First-principles data

amorphous indium gallium oxide with an atomic In:Ga ratio of 1:2, O atom (bonded to 1 In and 2 Ga; 3.22 Å from the defect) at interstitial H (charge -1; as H on metal; nearest metals In at 1.8 Å, Ga at 1.9 Å, Ga at 2.6 Å, In at 2.7 Å and Ga at 3.2 Å); LAK on r2SCAN geometries (remark: such values missed their lab check; a learned potential made the glass; usually not the lowest form at this charge); nuclear quadrupole coupling constant C_Q of ¹⁷O 3.73 MHz
amorphous gallium zinc oxide with an atomic Ga:Zn ratio of 5:1, O atom (bonded to 3 Ga; 3.35 Å from the defect) at an O vacancy holding two H (charge +2; as one H on metal and a hydroxyl; the missing O was bonded to 2 Ga and 1 Zn; nearest metals Ga at 1.8 Å, Ga at 2.1 Å, Zn at 2.5 Å, Ga at 2.9 Å and Ga at 3.1 Å); r²SCAN (remark: such values missed their lab check; a learned potential made the glass); nuclear quadrupole coupling constant C_Q of ¹⁷O 4.49 MHz; η (EFG) 0.82